First-principles data

| Crystal | Case | Method | Remark | Result |
|---|---|---|---|---|
| β-Ga2O3 (C2/m) with In on 2.5% of the Ga sites (9.5×10²⁰ cm⁻³) | periodic array of neutral dopants, site beside 6 O, at the undoped r2SCAN lattice, no spin-orbit coupling | r²SCAN | not checked against measurements | CB velocity ratio (doped/undoped, corrected for zone folding, at the EF expected for 1 e⁻ per dopant) 1; conduction-band unfolding weight at the nominal Fermi energy for one electron per impurity 99 %; contribution of indium orbitals to the conduction band at the hypothetical Fermi surface for one electron per dopant 2.1 %; contribution of the replaced host atom to the conduction band before doping, at the Fermi level for one electron per dopant 1.3 % |
| tantalum-doped 2H-WSe2 (P63/mmc) at a doping level of 5.0×10²⁰ atoms/cm³ (3.12% W-site substitution) | layered bulk crystal, periodic neutral dopants, pristine r2SCAN+rVV10 cell, no SOC | LAK on r2SCAN+rVV10 geometries | not checked against measurements | band velocity at EF normalised to the undoped value after correction for band folding by the dopant array 0.97; unfolded spectral weight at the Fermi wave vector kF 79 %; projection of the band onto Ta atoms at the Fermi surface 5.9 %; host band weight on the substitution site before doping (at the Fermi surface) 2.3 % |
| R3m-phase InGaZnO4 doped on the Ga site at Zr/(Zr + Ga) = 11.1 at.% (1.4×10²¹ Zr atoms/cm³) | crystal with separate Ga and Zn layers, neutral dopants in a periodic supercell, undoped r2SCAN lattice parameters, without SOC | HSE06 on r2SCAN geometries | not checked against measurements | band velocity at EF normalised to the undoped value after correction for band folding by the dopant array 1.01; unfolded spectral weight at the Fermi wave vector kF 96 %; projection of the band onto Zr atoms at the Fermi surface 1.0 %; host band weight on the substitution site before doping (at the Fermi surface) 1.8 % |
| Fd-3m Ge_(1−x)P_x with x = 1.56% (6.8×10²⁰ substitutional P atoms per cm³) | neutral dopants in a periodic supercell, undoped r2SCAN lattice parameters, without SOC, CBM taken at L | r²SCAN | not checked against measurements | band velocity at EF normalised to the undoped value after correction for band folding by the dopant array 0.96; unfolded spectral weight at the Fermi wave vector kF 87 %; projection of the band onto P atoms at the Fermi surface 6.8 %; host band weight on the substitution site before doping (at the Fermi surface) 1.6 % |
| P-substituted Si3Ge (P-4m2 host, 3.12% P occupancy of the Ge sites, 3.8×10²⁰ dopants per cm³) | atomically ordered alloy, neutral dopants on a regular lattice, r2SCAN cell of the dopant-free crystal, SOC off | TASK on r2SCAN geometries | not checked against measurements | band velocity at EF normalised to the undoped value after correction for band folding by the dopant array 0.99; unfolded spectral weight at the Fermi wave vector kF 92 %; projection of the band onto P atoms at the Fermi surface 4.4 %; host band weight on the substitution site before doping (at the Fermi surface) 1.3 % |
| 4H-SiC (space group P6₃mc) with 1.56% of the Si atoms replaced by P (7.6×10²⁰ cm⁻³) | dopants: neutral and periodic, site: quasi-cubic, neighbors: 4 C, lattice: undoped r2SCAN, site symmetry: 3m, SOC: off | HSE06 on r2SCAN geometries | not checked against measurements; another form is close in energy, and other methods may prefer it | band velocity at EF normalised to the undoped value after correction for band folding by the dopant array 0.96; unfolded spectral weight at the Fermi wave vector kF 97 %; projection of the band onto P atoms at the Fermi surface 4.2 %; host band weight on the substitution site before doping (at the Fermi surface) 1.0 % |
| InGaZnO4 (R3m) doped with germanium to 7.7×10²⁰ atoms/cm³ (6.25% of the gallium sites) | crystal with separate Ga and Zn layers, neutral dopants in a periodic supercell, undoped r2SCAN lattice parameters, without SOC | TASK on r2SCAN geometries | not checked against measurements | band velocity at EF normalised to the undoped value after correction for band folding by the dopant array 1.01; unfolded spectral weight at the Fermi wave vector kF 97 %; projection of the band onto Ge atoms at the Fermi surface 2.9 %; host band weight on the substitution site before doping (at the Fermi surface) 1.1 % |
| SnO2 (P42/mnm) with Sb on 4.17% of the Sn sites (1.1×10²¹ cm⁻³) | periodic array of neutral dopants, at the undoped r2SCAN lattice, no spin-orbit coupling | HSE06 on r2SCAN geometries | not checked against measurements | band velocity at EF normalised to the undoped value after correction for band folding by the dopant array 1.03; unfolded spectral weight at the Fermi wave vector kF 94 %; projection of the band onto Sb atoms at the Fermi surface 7.1 %; host band weight on the substitution site before doping (at the Fermi surface) 2.3 % |
| Fd-3m germanium host with thallium impurities at 3.12% occupancy of the Ge site (1.4×10²¹ cm⁻³) | neutral dopants in a periodic supercell, undoped r2SCAN lattice parameters, without SOC, CBM taken at L | HSE06 on r2SCAN geometries | not checked against measurements | band velocity at EF normalised to the undoped value after correction for band folding by the dopant array 1.02; unfolded spectral weight at the Fermi wave vector kF 75 %; projection of the band onto Tl atoms at the Fermi surface 8.1 %; host band weight on the substitution site before doping (at the Fermi surface) 3.1 % |
| InP (F-43m) with Mg on 3.7% of the In sites (7.3×10²⁰ cm⁻³) | periodic array of neutral dopants, at the undoped r2SCAN+rVV10 lattice, no spin-orbit coupling | r²SCAN | not checked against measurements | band velocity at EF normalised to the undoped value after correction for band folding by the dopant array 0.96; unfolded spectral weight at the Fermi wave vector kF 98 %; projection of the band onto Mg atoms at the Fermi surface 0.4 %; host band weight on the substitution site before doping (at the Fermi surface) 1.0 % |
| Fd-3m Si_(1−x)Ga_x with x = 0.463% (2.3×10²⁰ substitutional Ga atoms per cm³) | periodically doped with neutral impurities, r2SCAN cell parameters from before doping, excluding SOC | TASK on r2SCAN geometries | not checked against measurements | band velocity at EF normalised to the undoped value after correction for band folding by the dopant array 0.97; unfolded spectral weight at the Fermi wave vector kF 90 %; projection of the band onto Ga atoms at the Fermi surface 3.1 %; host band weight on the substitution site before doping (at the Fermi surface) 0.5 % |
| C-substituted InP (F-43m, 3.12% C occupancy on the P site, 6.1×10²⁰ cm⁻³) | neutral dopants in a periodic supercell, lattice constants fixed at the undoped r2SCAN+rVV10 values, without SOC | r²SCAN | not checked against measurements | band velocity at EF normalised to the undoped value after correction for band folding by the dopant array 0.97; unfolded spectral weight at the Fermi wave vector kF 98 %; projection of the band onto C atoms at the Fermi surface 2.7 %; host band weight on the substitution site before doping (at the Fermi surface) 2.3 % |
| tantalum-doped 2H-MoSe2 (P63/mmc) at a doping level of 6.7×10²⁰ atoms/cm³ (4.17% Mo-site substitution) | layered bulk crystal, periodic neutral dopants, pristine r2SCAN+rVV10 cell, no SOC | TASK on r2SCAN+rVV10 geometries | not checked against measurements | band velocity at EF normalised to the undoped value after correction for band folding by the dopant array 0.92; unfolded spectral weight at the Fermi wave vector kF 75 %; projection of the band onto Ta atoms at the Fermi surface 5.8 %; host band weight on the substitution site before doping (at the Fermi surface) 3.2 % |
| P-substituted SiGe (F-43m, 0.926% P occupancy on the Ge site, 2.2×10²⁰ cm⁻³) | atomically ordered alloy, neutral dopants on a regular lattice, r2SCAN cell of the dopant-free crystal, SOC off | LAK on r2SCAN geometries | not checked against measurements | band velocity at EF normalised to the undoped value after correction for band folding by the dopant array 0.96; unfolded spectral weight at the Fermi wave vector kF 92 %; projection of the band onto P atoms at the Fermi surface 2.8 %; host band weight on the substitution site before doping (at the Fermi surface) 0.5 % |
| ZnO (P63mc) with Al on 6.25% of the Zn sites (2.6×10²¹ cm⁻³) | periodic array of neutral dopants, at the undoped r2SCAN lattice, no spin-orbit coupling | r²SCAN | not checked against measurements | band velocity at EF normalised to the undoped value after correction for band folding by the dopant array 0.99; unfolded spectral weight at the Fermi wave vector kF 96 %; projection of the band onto Al atoms at the Fermi surface 1.6 %; host band weight on the substitution site before doping (at the Fermi surface) 2.6 % |
| S-substituted InAs (F-43m, 3.7% S occupancy on the As site, 6.6×10²⁰ cm⁻³) | neutral dopants in a periodic supercell, lattice constants fixed at the undoped r2SCAN+rVV10 values, without SOC | LAK on r2SCAN geometries | not checked against measurements | band velocity at EF normalised to the undoped value after correction for band folding by the dopant array 0.97; unfolded spectral weight at the Fermi wave vector kF 89 %; projection of the band onto S atoms at the Fermi surface 2.7 %; host band weight on the substitution site before doping (at the Fermi surface) 1.4 % |
| In2O3:Cl (Ia-3, [Cl] = 9.5×10²⁰ cm⁻³, 2.08% of O sites) | periodically doped with neutral impurities, r2SCAN cell parameters from before doping, excluding SOC | LAK on r2SCAN geometries | not checked against measurements | band velocity at EF normalised to the undoped value after correction for band folding by the dopant array 0.99; unfolded spectral weight at the Fermi wave vector kF 98 %; projection of the band onto Cl atoms at the Fermi surface 0.9 %; host band weight on the substitution site before doping (at the Fermi surface) 0.9 % |
| In2O3 (Ia-3) doped on In sites at an atomic ratio Lu/(Lu + In) = 6.25% (1.9×10²¹ cm⁻³) | periodic supercell, dopant charge state q = 0, site next to 6 O, undoped r2SCAN cell parameters, site point group 2, SOC not included | r²SCAN | not checked against measurements; another form is close in energy, and other methods may prefer it | CB velocity ratio (doped/undoped, corrected for zone folding, at the EF expected for 1 e⁻ per dopant) 0.99; conduction-band unfolding weight at the nominal Fermi energy for one electron per impurity 97 %; contribution of lutetium orbitals to the conduction band at the hypothetical Fermi surface for one electron per dopant 1.3 %; contribution of the replaced host atom to the conduction band before doping, at the Fermi level for one electron per dopant 3.4 % |
| Si (Fd-3m) with Te on 1.85% of the Si sites (9.2×10²⁰ cm⁻³) | periodic array of neutral dopants, at the undoped r2SCAN lattice, no spin-orbit coupling | TASK on r2SCAN geometries | not checked against measurements; the mass is rough, as the band is strongly mixed | band velocity at EF normalised to the undoped value after correction for band folding by the dopant array 0.87 |
| SiC (polytype 3C, space group F-43m, dopant Sb, Si-site dopant occupancy 6.25%, concentration 3.0×10²¹ cm⁻³) | periodically doped with neutral impurities, r2SCAN cell parameters from before doping, excluding SOC | HSE06 on r2SCAN geometries | not checked against measurements | band velocity at EF normalised to the undoped value after correction for band folding by the dopant array 1.01; unfolded spectral weight at the Fermi wave vector kF 99 %; projection of the band onto Sb atoms at the Fermi surface 14 %; host band weight on the substitution site before doping (at the Fermi surface) 4.7 % |
| Zn-substituted GaAs (F-43m, 3.7% Zn occupancy on the Ga site, 8.1×10²⁰ cm⁻³) | periodically doped with neutral impurities, r2SCAN cell parameters from before doping, excluding SOC | r²SCAN | not checked against measurements | band velocity at EF normalised to the undoped value after correction for band folding by the dopant array 0.99; unfolded spectral weight at the Fermi wave vector kF 95 %; projection of the band onto Zn atoms at the Fermi surface 2.8 %; host band weight on the substitution site before doping (at the Fermi surface) 1.0 % |
| InGaZnO4 (R3m) with Al on 11.1% of the Ga sites (1.4×10²¹ cm⁻³) | crystal with Ga and Zn in separate layers, periodic array of neutral dopants, at the undoped r2SCAN lattice, no spin-orbit coupling | r²SCAN | not checked against measurements | CB velocity ratio (doped/undoped, corrected for zone folding, at the EF expected for 1 e⁻ per dopant) 0.99; conduction-band unfolding weight at the nominal Fermi energy for one electron per impurity 99 %; contribution of aluminum orbitals to the conduction band at the hypothetical Fermi surface for one electron per dopant 0.6 %; contribution of the replaced host atom to the conduction band before doping, at the Fermi level for one electron per dopant 1.8 % |
| 2H-MoSe2 (P63/mmc) with P on 1.56% of the Se sites (5.0×10²⁰ cm⁻³) | bulk layered crystal, periodic array of neutral dopants, at the undoped r2SCAN+rVV10 lattice, no spin-orbit coupling | r2SCAN on r2SCAN+rVV10 geometries | not checked against measurements; the mass is rough, as the band is strongly mixed | band velocity at EF normalised to the undoped value after correction for band folding by the dopant array 0.84 |
| Sn-substituted 4H-SiC (P63mc, 6.25% of C atoms replaced, dopant density 3.0×10²¹ cm⁻³) | ordered array of neutral impurities on hexagonal (h) sites, 4 nearest-neighbor Si, pure host's r2SCAN lattice, local symmetry 3m, spin-orbit coupling neglected | r²SCAN | not checked against measurements; another form is close in energy, and other methods may prefer it; the doped cell is a semimetal | CB velocity ratio (doped/undoped, corrected for zone folding, at the EF expected for 1 e⁻ per dopant) 0.94; conduction-band unfolding weight at the nominal Fermi energy for one electron per impurity 75 %; contribution of tin orbitals to the conduction band at the hypothetical Fermi surface for one electron per dopant 5.2 %; contribution of the replaced host atom to the conduction band before doping, at the Fermi level for one electron per dopant 1.5 % |
| 3C-SiC (F-43m) with Ge on 3.12% of the C sites (1.5×10²¹ cm⁻³) | periodic array of neutral dopants, at the undoped r2SCAN lattice, no spin-orbit coupling | r²SCAN | not checked against measurements | CB velocity ratio (doped/undoped, corrected for zone folding, at the EF expected for 1 e⁻ per dopant) 1; conduction-band unfolding weight at the nominal Fermi energy for one electron per impurity 91 %; contribution of germanium orbitals to the conduction band at the hypothetical Fermi surface for one electron per dopant 2.6 %; contribution of the replaced host atom to the conduction band before doping, at the Fermi level for one electron per dopant 0.9 % |
| Si-substituted InP (F-43m, 3.12% Si occupancy on the P site, 6.1×10²⁰ cm⁻³) | neutral dopants in a periodic supercell, lattice constants fixed at the undoped r2SCAN+rVV10 values, without SOC | LAK on r2SCAN geometries | not checked against measurements | band velocity at EF normalised to the undoped value after correction for band folding by the dopant array 0.99; unfolded spectral weight at the Fermi wave vector kF 74 %; projection of the band onto Si atoms at the Fermi surface 8.6 %; host band weight on the substitution site before doping (at the Fermi surface) 2.3 % |
| SiC (polytype 3C, space group F-43m, dopant Ga, Si-site dopant occupancy 3.12%, concentration 1.5×10²¹ cm⁻³) | periodically doped with neutral impurities, r2SCAN cell parameters from before doping, excluding SOC | r²SCAN | not checked against measurements | band velocity at EF normalised to the undoped value after correction for band folding by the dopant array 0.96; unfolded spectral weight at the Fermi wave vector kF 78 %; projection of the band onto Ga atoms at the Fermi surface 5.8 %; host band weight on the substitution site before doping (at the Fermi surface) 0.8 % |
| beta-Ga2O3 (C2/m) containing 3.2×10²¹ tin atoms per cubic centimeter in place of 8.33% of its gallium atoms | neutral dopants periodically arranged on Cs sites with 6-fold oxygen coordination, undoped lattice constants from r2SCAN, SOC omitted | r²SCAN | not checked against measurements | band velocity at EF normalised to the undoped value after correction for band folding by the dopant array 0.97; unfolded spectral weight at the Fermi wave vector kF 89 %; projection of the band onto Sn atoms at the Fermi surface 13 %; host band weight on the substitution site before doping (at the Fermi surface) 4.0 % |
| Fd-3m Si_(1−x)Bi_x with x = 1.56% (7.7×10²⁰ substitutional Bi atoms per cm³) | periodically doped with neutral impurities, r2SCAN cell parameters from before doping, excluding SOC | r²SCAN | not checked against measurements | band velocity at EF normalised to the undoped value after correction for band folding by the dopant array 1; unfolded spectral weight at the Fermi wave vector kF 74 %; projection of the band onto Bi atoms at the Fermi surface 7.2 %; host band weight on the substitution site before doping (at the Fermi surface) 1.6 % |
| Sn-substituted SiGe (F-43m, 1.56% Sn occupancy on the Ge site, 3.7×10²⁰ cm⁻³) | atomically ordered alloy, neutral dopants on a regular lattice, r2SCAN cell of the dopant-free crystal, SOC off | LAK on r2SCAN geometries | not checked against measurements | CB velocity ratio (doped/undoped, corrected for zone folding, at the EF expected for 1 e⁻ per dopant) 1; conduction-band unfolding weight at the nominal Fermi energy for one electron per impurity 99 %; contribution of tin orbitals to the conduction band at the hypothetical Fermi surface for one electron per dopant 0.8 %; contribution of the replaced host atom to the conduction band before doping, at the Fermi level for one electron per dopant 0.8 % |
| N-substituted 4H-SiC (P63mc, 2.78% of Si atoms replaced, dopant density 1.3×10²¹ cm⁻³) | charge-neutral periodic doping, quasicubic site bonded to 4 carbon atoms, cell fixed to the undoped r2SCAN lattice, dopant site symmetry m, no spin-orbit interaction | r²SCAN | not checked against measurements; another form is close in energy, and other methods may prefer it | CB velocity ratio (doped/undoped, corrected for zone folding, at the EF expected for 1 e⁻ per dopant) 0.85; conduction-band unfolding weight at the nominal Fermi energy for one electron per impurity 71 %; contribution of nitrogen orbitals to the conduction band at the hypothetical Fermi surface for one electron per dopant 6.5 %; contribution of the replaced host atom to the conduction band before doping, at the Fermi level for one electron per dopant 1.9 % |
| Bi-substituted InAs (F-43m, 3.12% Bi occupancy on the As site, 5.6×10²⁰ cm⁻³) | neutral dopants in a periodic supercell, lattice constants fixed at the undoped r2SCAN+rVV10 values, without SOC | TASK on r2SCAN geometries | not checked against measurements | CB velocity ratio (doped/undoped, corrected for zone folding, at the EF expected for 1 e⁻ per dopant) 1.01; conduction-band unfolding weight at the nominal Fermi energy for one electron per impurity 97 %; contribution of bismuth orbitals to the conduction band at the hypothetical Fermi surface for one electron per dopant 1.3 %; contribution of the replaced host atom to the conduction band before doping, at the Fermi level for one electron per dopant 1.3 % |